Computed values

Calculations on PtTi₃N (I4/mcm) with r2SCAN+rVV10 yield a majority-minus-minority spin polarisation of the current of 0.0 %, a r.m.s. velocity on the Fermi surface of 2.73 10⁵ m/s, a smallest principal plasma frequency of 1.87 eV, a ρ_0λ of 24.2 10⁻¹⁶ Ω m², a (ρλ)_min (best transport axis) of 15.1 10⁻¹⁶ Ω m² and a highest ρλ among the transport axes of 34.5 10⁻¹⁶ Ω m².

With r2SCAN+rVV10, we obtain for Zr2P3S (P4mm) a majority-minus-minority spin polarisation of the current of 0.0 %, a r.m.s. velocity on the Fermi surface of 9.27 10⁵ m/s, a smallest principal plasma frequency of 1.14 eV, a ρ_0λ of 20.2 10⁻¹⁶ Ω m², a (ρλ)_min (best transport axis) of 13.9 10⁻¹⁶ Ω m² and a highest ρλ among the transport axes of 252.4 10⁻¹⁶ Ω m².

Calculations on LiNiRuGe (P42/mmc) with r2SCAN yield a majority-minus-minority spin polarisation of the current of 0.0 %, a smallest principal plasma frequency of 3.96 eV, an ω_p (maximum over directions) of 5.55 eV, a ρ_0λ of 11.6 10⁻¹⁶ Ω m², a (ρλ)_min (best transport axis) of 10.1 10⁻¹⁶ Ω m² and a highest ρλ among the transport axes of 16.6 10⁻¹⁶ Ω m².

Calculations on Nb₂ScC₂ (R3̄m) with r2SCAN yield a majority-minus-minority spin polarisation of the current of 0.0 %, a smallest principal plasma frequency of 2.41 eV, an ω_p (maximum over directions) of 4.24 eV, a mean ρλ of 14.5 10⁻¹⁶ Ω m², a (ρλ)_min (best transport axis) of 11.5 10⁻¹⁶ Ω m² and a highest ρλ among the transport axes of 30.4 10⁻¹⁶ Ω m².

Calculations on Li2IrPt (P-6m2) with r2SCAN yield a majority-minus-minority spin polarisation of the current of 0.0 %.

With r2SCAN+rVV10, we obtain for GaTi₂O (P6₃/mmc) a majority-minus-minority spin polarisation of the current of 0.0 %, a r.m.s. velocity on the Fermi surface of 2.36 10⁵ m/s, a smallest principal plasma frequency of 2.04 eV, a ρ_0λ of 16.8 10⁻¹⁶ Ω m², a (ρλ)_min (best transport axis) of 13.3 10⁻¹⁶ Ω m² and a highest ρλ among the transport axes of 35.3 10⁻¹⁶ Ω m².

Calculations on MgZn2-type Re₂Sc with r2SCAN+rVV10 yield a majority-minus-minority spin polarisation of the current of 0.0 %, a r.m.s. velocity on the Fermi surface of 4.26 10⁵ m/s, a smallest principal plasma frequency of 4.00 eV, a ρ_0λ of 12.4 10⁻¹⁶ Ω m², a (ρλ)_min (best transport axis) of 9.8 10⁻¹⁶ Ω m² and a highest ρλ among the transport axes of 14.2 10⁻¹⁶ Ω m².

With r2SCAN+rVV10, we obtain for CaIn2 (P63/mmc) a majority-minus-minority spin polarisation of the current of 0.0 %, a r.m.s. velocity on the Fermi surface of 6.18 10⁵ m/s, a smallest principal plasma frequency of 1.58 eV, a ρ_0λ of 71.9 10⁻¹⁶ Ω m², a (ρλ)_min (best transport axis) of 59.2 10⁻¹⁶ Ω m² and a highest ρλ among the transport axes of 126.2 10⁻¹⁶ Ω m².

With r2SCAN, we obtain for SnRh (P2₁/c) a majority-minus-minority spin polarisation of the current of 0.0 %, a smallest principal plasma frequency of 2.00 eV, an ω_p (maximum over directions) of 2.50 eV, a ρ_0λ of 39.5 10⁻¹⁶ Ω m², a (ρλ)_min (best transport axis) of 30.5 10⁻¹⁶ Ω m² and a highest ρλ among the transport axes of 49.2 10⁻¹⁶ Ω m².

With r2SCAN, we obtain for ZrTe₂Se (P2₁/m) a majority-minus-minority spin polarisation of the current of 0.0 %, a smallest principal plasma frequency of 0.76 eV, an ω_p (maximum over directions) of 3.13 eV, a ρ_0λ of 59.0 10⁻¹⁶ Ω m², a (ρλ)_min (best transport axis) of 36.1 10⁻¹⁶ Ω m² and a highest ρλ among the transport axes of 294.5 10⁻¹⁶ Ω m².

With r2SCAN+rVV10, we obtain for Hf3ReRu2Si3 (Amm2) a majority-minus-minority spin polarisation of the current of 0.0 %, a r.m.s. velocity on the Fermi surface of 5.25 10⁵ m/s, a smallest principal plasma frequency of 1.74 eV, a ρ_0λ of 23.9 10⁻¹⁶ Ω m², a (ρλ)_min (best transport axis) of 10.3 10⁻¹⁶ Ω m² and a highest ρλ among the transport axes of 77.4 10⁻¹⁶ Ω m².

With r2SCAN+rVV10, we obtain for NiMo₃B₃ (Cmcm) a majority-minus-minority spin polarisation of the current of 0.0 %, a r.m.s. velocity on the Fermi surface of 4.02 10⁵ m/s, a smallest principal plasma frequency of 3.52 eV, a ρ_0λ of 14.8 10⁻¹⁶ Ω m², a (ρλ)_min (best transport axis) of 13.7 10⁻¹⁶ Ω m² and a highest ρλ among the transport axes of 15.5 10⁻¹⁶ Ω m².